First-principles data

HSE06 on r2SCAN geometries run on amorphous oxide with a metal composition of In:Ga:Zn = 10:1:1, O atom (bonded to 3 In and 1 Zn; 2.76 Å from the defect) at interstitial H (charge -1; as H on metal; nearest metals In at 1.7 Å, Zn at 2.2 Å, Ga at 3.0 Å, In at 3.1 Å and In at 3.5 Å) (remark: such values missed their lab check; a learned potential made the glass; usually not the lowest form at this charge; includes a lasting rearrangement of the glass; the sign means little, as η is near 1) finished: C_Q(¹⁷O) = 1.86 MHz
r2SCAN meta-GGA run on InP (F-43m) with a substitutional aluminum concentration of 1.2×10²¹ cm⁻³ (6.25% of the indium sublattice), neutral dopant superlattice, r2SCAN+rVV10 cell parameters of the undoped host (remark: not checked against measurements) finished: mean lattice strain Δa/a on cell relaxation = -0.485 %, relative change in lattice parameter per unit dopant concentration = -3.95 Å^3, calculated strain-only band gap change ΔE_g on doping = 0.085 eV
r2SCAN-D4//ωB97X-D3(BJ) run on MoCl₃I + HI → MoCl₂I₂ + HCl (gas-phase protonolysis) (remark: the same calculation in ωB97M-V missed its lab check on transition metals' reaction enthalpies) finished: enthalpy of reaction at 298 K = -6.1 kJ/mol
rev-vdW-DF2 run on MoF₅* → MoF₄* + F* on H-precovered, Si-terminated Mo₃Si(110) (14.8 H/nm²), supercell area of 1.35 nm² (remark: this method missed its lab check on clean surfaces' barriers; the layer rearranges into a higher form than its reference, and a lower one may exist; further bonds break past the saddle) finished: apparent activation energy relative to the gas-phase reactant = -2.24 eV, ΔE_TS relative to the clean surface (gas-phase reference for both) = 0.45 eV
r2SCAN+rVV10 run on GeS₂ in the amorphous state, reaction Ge-S + HBr → Ge-Br + H-S of one molecule with one Ge-S bond, for cleavage of one 2.35 Å bond selected for a low transition-state energy, where the attacked Ge has 2 S neighbors and the departing S has 2 Ge neighbors, with an Ge–S–Ge angle of 83° (remark: not checked against measurements; a learned potential made the glass) finished: insertion energy of the intact molecule from the gas phase to a site beside the bond in the empty glass = -0.19 eV
r2SCAN with semicore states run on amorphous oxide with a metal composition of In:Ga:Zn = 1:1:2, O atom (bonded to 4 Zn at 1.92 to 2.02 Å), melt-quench model no. 7, without defects (remark: such values missed their lab check; a learned potential made the glass) finished: C_Q(¹⁷O) = -2.09 MHz
ωB97X-D3(BJ) run on reactant complex of the gas-phase abstraction Ir(EtCp)(CO)2 + OH → Ir(cyclo[C(CHCH3)CHCHCHCH])(CO)2 + H2O, doublet spin state finished: C–H separation for the bond that undergoes scission in the reaction = 1.10 Å, Mayer bond order of the C–H bond broken in the reaction = 0.92, r(O–H) for the bond made in the reaction = 2.35 Å, O-H Mayer bond order (bond formed by the reaction) = 0.00
ωB97M-V/SMD//B3LYP-D4 with no outer waters run on aqueous conversion of [TaO(C5H7O2)2(OH)] (distorted octahedral, singlet, ligand bound by 4 carbonyl O) to [TaO(C5H7O2)(C5H8O2)(OH)2] (octahedral, singlet, ligand bound by 3 carbonyl O, protonated at carbonyl O), balanced by liquid water; ligand, in any protonation state: acetylacetonate (remark: not checked against measurements) finished: ΔG°(25 °C) = 26.2 kJ/mol
B3LYP-D4/C-PCM run on the second intermediate in the aqueous cleavage of the Si-N bond of SiF3-NHSiH3 (a cluster model of silicon nitride) by OH⁻, 2 further explicit waters, etchant at 1 mol/L, associative path; at this point: adduct finished: Si–N_LG distance (LG: leaving group) = 2.010 Å, Si–O bond distance (new bond) = 1.620 Å, angle subtended at the central atom by the added group and the leaving group = 91 °
r2SCAN ΔSCF on r2SCAN+rVV10 geometries run on Ru(0001), with a quarter layer of O in hcp hollows (2×2), C atom (bonded to 2 H, N and C; one of 2 alike) of intact adsorbed SiH3(NEt2), coverage 0.99 per nm² (remark: not checked against measurements; at best metastable, as a reacted form is lower; the hole is probably overscreened in this small cell) finished: core-level C 1s binding-energy shift (relative to C bonded to 2 H, N and C in gaseous SiH3(NEt2), after adding the adsorbate-free surface's work function) = -0.55 eV, final-state (screening) part of the C 1s shift (relative to C bonded to 2 H, N and C in gaseous SiH3(NEt2), after adding the adsorbate-free surface's work function) = -1.47 eV
RPBE run on C occupying an interfacial Si site in the coincidence-matched Si-terminated NiSi₂(111)/Ta-terminated WC-type TaN(0001) heterostructure, one solute per 0.88 nm² of interface, lattice-matched at 7:12 surface cells with a 10.9° twist, mismatch strain of -1% and -1% taken up by TaN (remark: not checked against measurements; an idealized interface, with no sites tried inside the TaN) finished: segregation energy from its most stable form, off the lattice sites beside an empty Si site, in bulk NiSi2 (negative if bound) (most stable site) = -2.08 eV
HSE06 ΔSCF on r2SCAN+rVV10 geometries run on amorphous HfO₂ with a surface OH density of 6.7 nm⁻², F atom (bonded to Si, and to Hf of the surface) of intact adsorbed SiMe3F, surface coverage 0.84 nm⁻² (remark: not checked against measurements; one small patch, and a learned potential made the glass) finished: core-level F 1s binding-energy shift (relative to F bonded to Si in gaseous SiMe3F) = -0.26 eV
B2GP-PLYP-D3(BJ)//ωB97X-D3(BJ) run on gas-phase dissociative ionization e⁻ + Ti(CH2Ph)Cl3 → TiCl3⁺ + CH2Ph + 2 e⁻ (remark: not checked against measurements; spin-contaminated) finished: thermochemical threshold at 0 K = 10.97 eV
harmonic transition-state theory on RPBE//rev-vdW-DF2 run on surface reaction AlF(ads) + H(ads) → Al(ads) + HF(ads) on Pt(111) (remark: no saddle, and the path may rise further) finished: base-10 logarithm of the per-site forward rate constant in s⁻¹ at 200 °C and unit coverages = -10.1, base-10 logarithm of the per-site forward rate constant in s⁻¹ at 300 °C and unit coverages = -5.5, base-10 logarithm of the per-site forward rate constant in s⁻¹ at 400 °C and unit coverages = -2.4, log10 of the backward rate constant in site⁻¹ s⁻¹ at 300 °C and unit coverages = 13.1
HSE06 hybrid DFT run on threefold-coordinated Si atom with one dangling bond and three O neighbours, near the interface between SiO₂ and Si(110), 4.3 Å into the amorphous SiO2 from interface 2, total charge 0, reaction: Si-H + HF → Si-F + H2 (remark: one path at one site in one model; the reactants have a lower arrangement; not checked against measurements) finished: E_a,fwd = 1.32 eV, total-energy change from initial to final state = -1.28 eV
DFT (PBEsol) run on β-Si₃N₄(0001) covered with NH₂ (6.0 nm⁻²) and NH (6.0 nm⁻²), band of the Si-N stretch of NH2 bonded to Hf and Si (mixed with the motion of the slab's own bonds; 5 modes per cell) at the reacting site before the step N-HfCl3* + N2H4 → N-HfCl2(NHNH2)* + HCl (earlier: HfCl4 binds at N-H and loses Cl as HCl), 1.5 nm² surface cell (remark: not checked against measurements; rough, from few k-points) finished: in-plane infrared intensity I_x + I_y per cell = 980 km/mol
HSE06 hybrid DFT run on CaAu₂ in No. 74 (remark: not checked against measurements) finished: combined area of the spin-up and spin-down Fermi surfaces = 20.2 Å⁻², Fermi velocity averaged over the Fermi surface = 10.5 ×10⁵ m/s, density of states at the Fermi level = 0.276 states/(eV atom)
DD-PBE0 on HSE06 geometries run on HfZrO4 in Pc, C on O's site next to W on Hf's site, polar orthorhombic phase, Hf and Zr in alternate (001) planes, charge -1, spin 1/2, on the O site with 1 Hf and 2 Zr at a mean 2.11 Å, about C1 symmetry, nucleus: Zr with 6 O at 2.10 to 2.28 Å and 1 C at 2.15 Å, 3.53 Å from the atom with the most spin finished: site spin magnetisation (Voronoi-cell integration) = -0.007 electrons
r2SCAN+rVV10 on rescaled r2SCAN geometries run on IrSi in No. 62, V_Si–P complex, P neighbouring 6 Ir and 2 Si, vacancy creation included, P from PH₃ precursor giving off H₂, Si removed to its elemental phase (remark: not checked against measurements) finished: heat of solution without zero-point correction = 0.16 eV, ZPE-corrected solution energy (ZPE from r2SCAN) = -0.02 eV
BEEF-vdW on rescaled rev-vdW-DF2 geometries run on O in-diffusion at the Mo/Si-terminated tetragonal MoSi₂(110) surface, weakest-bound atom of a 9.3 atoms/nm² O adlayer (5 per supercell), from its preferred adsorption site to its preferred subsurface site in the top 2.15 Å, others still adsorbed (remark: not checked against measurements; a whole plane shifted sideways, so it may depend on the slab's size; the highest saddle may be that of a move along the surface; the saddle leads to a state with a displaced host atom; the saddle leads to a state with another adatom moved) finished: overall energy barrier without zero-point correction = 0.88 eV
detailed balance with unit sticking on optB88-vdW//rev-vdW-DF2 run on MoOI adsorbed on Si-terminated Mo5Si3(110) (remark: the same calculation in rev-vdW-DF2 missed its lab check on binding energies) finished: log10 of the thermal desorption rate constant k_des in s⁻¹ at 200 °C = -36.8, log10 of the thermal desorption rate constant k_des in s⁻¹ at 300 °C = -27.1, log10 of the thermal desorption rate constant k_des in s⁻¹ at 400 °C = -20.3
rev-vdW-DF2 run on pristine Al(111) slab, band of the C-H stretch of CH bonded to two C and Ru (5 modes per cell) at the reacting site after the step RuCp2 → Ru(C5H5)* + C5H5*, 1.1 nm² surface cell (remark: such values missed their lab check in r2SCAN+rVV10; the product may have lower forms) finished: mean harmonic wavenumber weighted by IR intensity = 3143 cm-1
HSE06 (partly with r2SCAN force constants) + T-matrix run on wurtzite GaN in P63mc, Pt on Ga's site, charge -1, 2 unpaired electrons (remark: not checked against measurements; the defect's scattering is probably a little low; a charged defect's resonance can depend on the cell's size; leaves out scattering by the defect's spin or reorientation) finished: lowest phonon scattering resonance frequency (sharp or broad) from phase-shift analysis = 1.4 THz
HSE06 ΔSCF on r2SCAN geometries run on a-InGaO (In:Ga = 1:5), In atom (with a share of the trapped electrons; neighbours O at 2.09, 2.11, 2.25 and 2.33 Å; nearest metal Ga at 2.63 Å; 2.56 Å from the defect) at interstitial H (charge -1; as a hydroxyl; nearest metals Ga at 2.4 Å, In at 2.6 Å, Ga at 2.6 Å, Ga at 2.9 Å and In at 3.2 Å) (remark: not checked against measurements; a learned potential made the glass; metals trap two of the electrons, and in HSE06 such forms are almost never as stable as charge +1; includes a lasting rearrangement of the glass; without the cell's charged background, about 0.2 eV higher per unit of positive charge) finished: In 3d core-level binding energy shift relative to the In average in the defect-free film = -0.46 eV
TASK run on interstitial O near the interface of HfO2 on Si(001), 0.6 Å into the Si from interface 2, the lower (001) face of Si against HfO2, bonded to 2 Si at charge 0, bonded to 1 Hf + 1 Si at charge -2 (remark: one site in one model; includes a wider rearrangement of the stack; its rebonding leaves an atom further out short of a bond; the defect moves or rebonds away from this site; its depth differs with its charge; the same calculation in HSE06 missed its lab check) finished: effective U for charge state -1 = -1.01 eV
r2SCAN meta-GGA run on amorphous Ga-Zn oxide (Ga:Zn = 1:1), 14 O atoms (those within 4 Å of the defect) at an O vacancy (charge +2; the missing O was bonded to 1 Ga and 3 Zn; nearest metals Ga at 2.1 Å, Zn at 2.2 Å, Zn at 2.3 Å, Zn at 2.4 Å and Zn at 3.7 Å) (remark: not checked against measurements; a learned potential made the glass; without the cell's charged background, about 0.2 eV higher per unit of positive charge) finished: average initial-state O 1s core-level binding energy shift relative to the same atoms in the defect-free structure = 0.45 eV
rev-vdW-DF2 run on α-cristobalite SiO2(101) with 4.9 single silanols per nm², band of the rock of CH3 bonded to Si (mixed with the antisymmetric Si-C stretch of CH3 bonded to Si; the 2nd highest in wavenumber of 3 such; 2 modes per cell) at the reacting site before the step O-SiMe3* + GaMe3 → O-GaMe2* + SiMe4 (earlier: SiMe3(NMe2) binds at O-H and loses NMe2 as HNMe2), 1.6 nm² cell (remark: such values missed their lab check in r2SCAN+rVV10) finished: mean harmonic wavenumber weighted by IR intensity = 748 cm-1
rev-vdW-DF2 run on hydroxylated rutile SnO2(110), with 4.7 terminal OH and 4.7 bridging OH per nm², ordered monolayer of the silanetriol C8H20O3Si (O-H* + R-Si(OH)3 → O-Si(OH)2R* + H2O, R = octyl) (remark: this kind of calculation missed its lab check; sensitive to the slab's thickness; the silanes aren't cross-linked) finished: packing density with the lower energy per molecule (3.11 vs. 4.66) = 3.11 molecules/nm²
r2SCAN+rVV10 run on Ge(100) slab with HCl uptake of 6.3 molecules per square nanometre, built from the bare p(2×2) surface with buckled dimers, 1.28 nm² supercell (remark: a rebuilt layer, which a real surface needn't reach; from a provisional projection) finished: ⟨ICOHP⟩ of intact Ge–Ge back bonds, before modification, surface Ge sites taking up 1 added H = -4.71 eV, average back-bond ICOHP to Ge after surface modification (unbroken bonds, surface Ge with 1 added H) = -5.29 eV
LAK on r2SCAN geometries run on amorphous In-Ga-Zn oxide (In:Ga:Zn = 1:2:1), 18 In atoms, defect-free, quenched sample 8 (remark: such values missed their lab check, which had only other elements; a learned potential made the glass) finished: overall mean magnitude of the ¹¹⁵In NMR quadrupolar coupling C_Q = 215 MHz, average absolute ¹¹⁵In NQCC (C_Q) across the 7 sites bonded to 5 O atoms = 257 MHz, average absolute ¹¹⁵In NQCC (C_Q) across the 11 sites bonded to 6 O atoms = 189 MHz
r2SCAN with semicore states run on amorphous oxide with a metal composition of In:Ga:Zn = 1:4:1, Ga atom (bonded to 4 O at 1.80 to 1.86 Å), melt-quench model no. 6, without defects (remark: such values missed their lab check; a learned potential made the glass) finished: ⁷¹Ga quadrupole coupling constant (C_Q) = -19.6 MHz
r2SCAN meta-GGA run on Ga₂O₃ in the amorphous state, Ga atom (bonded to 4 O; 3.08 Å from the defect) at an O vacancy holding one H (charge -1; as H on metal; the missing O was bonded to 3 Ga; nearest metals Ga at 1.4 Å, Ga at 1.5 Å, Ga at 2.6 Å, Ga at 2.8 Å and Ga at 3.4 Å) (remark: such values missed their lab check; a learned potential made the glass; the structure isn't a minimum in HSE06; metals trap two of the electrons) finished: ⁷¹Ga quadrupole coupling constant (C_Q) = 29.3 MHz, electric-field-gradient (EFG) asymmetry η = 0.39